Calculated properties

We ran HSE06 on Mo₂CuC (space group P6₃/mmc, hexagonal) (remark: doubtful: it includes the strain energy of another functional's geometry) and found that its E_f is 0.16 eV atom⁻¹. We ran LDA on Ag3PdCu2Sn2 (space group Amm2) and found that its atomic volume is 15.9 Å^3/atom. When ScNbSi (space group P4/nmm, tetragonal) is calculated with r2SCAN+D3(BJ), the atomic volume is 18.3 Å^3/atom. We ran SG4 on SrMgO₂ (space group I4₁/amd, tetragonal) and found that its orientationally averaged electronic relative permittivity εr,∞ is 3.814, its static refractive index n(0) averaged over directions is 1.953 and its birefringence Δn (ne − no) is -0.062. When chalcopyrite CuBSe₂ is calculated with r²SCAN, the total (electronic + ionic) dielectric constant is 9.9. We ran PET-OMat-S (machine-learned potential) on Ir₇Ga (space group Fm3̄m, cubic) and found that its atomic volume is 14.5 Å^3/atom. We ran PET-OMat-S (machine-learned potential) on half-Heusler GdPdSb and found that its E_f is -1.09 eV atom⁻¹. We ran BLYP on CaAuGa₆ (space group P4/mmm, tetragonal) (remark: doubtful: it includes the strain energy of another functional's geometry) and found that its E_f is -0.21 eV atom⁻¹. When HfTiNS (space group R3m, rhombohedral) is calculated with HSE06, the E_f is -1.59 eV atom⁻¹. We ran PET-OMAD-S (machine-learned potential) on K2AuBr2Cl2 (space group Cmmm) and found that its frequency of the lowest Γ-point optical mode (negative values denote imaginary frequencies) is 46.99 1/cm. We ran PET-OMAD-S (machine-learned potential) on Ag₂CuVTe₄ (space group P4̄2m, tetragonal) and found that its isotropic shear modulus μ (Hill approximation) is 10.05 GPa, its VRH-averaged elastic modulus E is 25.81 GPa, its elastic tensor component C11 is 33.01 GPa, its elastic tensor component C12 is 11.24 GPa, its elastic tensor component C13 is 13.81 GPa and its elastic tensor component C33 is 35.84 GPa. We ran SG4 on Fe2P-type Pd₂Ge (+5.4% shear strain between [0001] and [11-20]) and found that its calculated bandgap is 0.00 eV. When CrC (chromium monocarbide) (space group Cmcm, orthorhombic) (on the lattice of CrB) is calculated with PET-OMat-S (machine-learned potential) (remark: without LO-TO splitting), the ω_max(Γ) is 435 1/cm. We ran r²SCAN on Ag₂ZnCl₄ (space group I4̄2m, tetragonal) and found that its E_f is -0.93 eV atom⁻¹. When SnSi7 (space group Amm2) (+1.5% uniaxial strain along [001]) is calculated with GFN1-xTB (tight binding), the calculated bandgap is 0.00 eV. When ZrPd₂P₂ (space group P3̄m1, trigonal) is calculated with HSEsol, the frequency of the lowest Γ-point optical mode (negative values denote imaginary frequencies) is 131.7 1/cm.